SrSc7Cr8Te8O48 in P-1
functional: r2SCAN+U
formation energy per atom: -2.28 eV/atom

Ba15PbZr4Ti12O48 in R3m
functional: HSE
formation energy per atom: -3.22 eV/atom

Bi3InSn2Se8 in C2/m
functional: r2SCAN+rVV10
formation energy per atom: -0.48 eV/atom

ZnGeTeO6 in P312
functional: r2SCANh
formation energy per atom: -1.44 eV/atom

AlSiS in R-3m
functional: HSE
formation energy per atom: -0.67 eV/atom

Sc2NS in P63/mmc
functional: r²SCAN
formation energy per atom: -2.12 eV/atom

Sc8C5 in C2/m
functional: r2SCAN+rVV10
formation energy per atom: -0.56 eV/atom

TiTaSi in Fddd
functional: r²SCAN
formation energy per atom: -0.68 eV/atom